Computed values

## BaTiO3 perovskite with 1 W on Ti sites and 1 barium vacancy per 8 f.u., lowest-energy configuration found, zero stress, space group R3m, pseudocubic axes with a ≤ b ≤ c
PBEsol on r2SCAN+rVV10 geometries results
remark: not checked against measurements
mean Born effective charge of Ba along a: 2.79 e
mean Born effective charge of Ba along b: 2.79 e
mean Born effective charge of Ba along c: 2.79 e
mean Born effective charge of Ti along a: 6.30 e
mean Born effective charge of Ti along b: 6.30 e
mean Born effective charge of Ti along c: 6.30 e

## rock-salt CaO with 2 Ba for Ca in 16 formula units, one quasi-random cell, stress-free, space group Fmmm, pseudocubic axes a ≤ b ≤ c
PBEsol on r2SCAN+rVV10 geometries results
remark: not checked against measurements
mean Born effective charge of Ba along a: 2.81 e
mean Born effective charge of Ba along b: 2.81 e
mean Born effective charge of Ba along c: 2.77 e
mean Born effective charge of Ca along a: 2.37 e
mean Born effective charge of Ca along b: 2.37 e
mean Born effective charge of Ca along c: 2.37 e